{"formula": "ScZr2In", "sg": "I4/mmm", "case": "(112) facet", "xc": "r2SCAN+rVV10", "electron work function [eV]": 4.04}
{"formula": "pyrite-type SnO2", "sg": "Pa-3", "case": "(111) surface", "xc": "r2SCAN", "γ_surf [J m-2]": 1.31}
{"formula": "O3-NaVO2", "xc": "r2SCAN+U", "ΔHf [eV per atom]": -2.35}
{"formula": "ZrAl3-type Pd3In", "sg": "I4/mmm", "case": "(114) facet", "xc": "RPBE", "non-dissociative H2S adsorption energy with the RPBE functional [eV]": -0.30}